Formula	Space group	Method	Result
CoMn3N4	I-42m	r2SCAN	interband ε2 (0.5 eV) 55; interband ε2 (0.75 eV) 38; interband ε2 (1 eV) 27; interband ε2 (1.25 eV) 21; interband ε2 (1.5 eV) 16; interband ε2 (2 eV) 13
Ga3Pd2Mg4	C2/m, No. 12	r2SCAN	interband ε2 (3 eV) 12; interband ε2 (5 eV) 4.8
Y4Rh3	R-3m	r2SCAN	interband ε2 (0.5 eV) 38; interband ε2 (0.75 eV) 43; interband ε2 (1 eV) 39; interband ε2 (1.25 eV) 30; interband ε2 (1.5 eV) 22; interband ε2 (2 eV) 14
TiNbZnSn	Pmmm	r2SCAN	interband ε2 (0.5 eV) 55; interband ε2 (0.75 eV) 54; interband ε2 (1 eV) 31; interband ε2 (1.25 eV) 24; interband ε2 (1.5 eV) 18; interband ε2 (2 eV) 17
PdZrSb	Pnma, No. 62	r2SCAN	interband ε2 (3 eV) 16; interband ε2 (5 eV) 8.9
Ga2InPt3	P21/m, No. 11	r2SCAN	interband ε2 (0.5 eV) 50; interband ε2 (0.75 eV) 29; interband ε2 (1 eV) 28; interband ε2 (1.25 eV) 24; interband ε2 (1.5 eV) 19; interband ε2 (2 eV) 16
V2GeC	P63/mmc, No. 194	r2SCAN	interband ε2 (0.5 eV) 30; interband ε2 (0.75 eV) 53; interband ε2 (1 eV) 50; interband ε2 (1.25 eV) 34; interband ε2 (1.5 eV) 23; interband ε2 (2 eV) 19
AmCuOSe	P4/nmm, No. 129	r2SCAN	interband ε2 (3 eV) 6.1; interband ε2 (5 eV) 5.0
Ag2Cu4Y3	C2/m, No. 12	r2SCAN	interband ε2 (0.5 eV) 94; interband ε2 (0.75 eV) 61; interband ε2 (1 eV) 41; interband ε2 (1.25 eV) 29; interband ε2 (1.5 eV) 18; interband ε2 (2 eV) 8.3
SnLa2Sb4	P-4m2, No. 115	r2SCAN+rVV10	interband ε2 (0.5 eV) 78; interband ε2 (0.75 eV) 41; interband ε2 (1 eV) 18; interband ε2 (1.25 eV) 13; interband ε2 (1.5 eV) 13; interband ε2 (2 eV) 12
Hf4GeP	P4/mcc, No. 124	r2SCAN	interband ε2 (3 eV) 14; interband ε2 (5 eV) 10
NiMn3Sc2	P63/mmc, No. 194	r2SCAN	interband ε2 (0.5 eV) 50; interband ε2 (0.75 eV) 43; interband ε2 (1 eV) 42; interband ε2 (1.25 eV) 32; interband ε2 (1.5 eV) 30; interband ε2 (2 eV) 20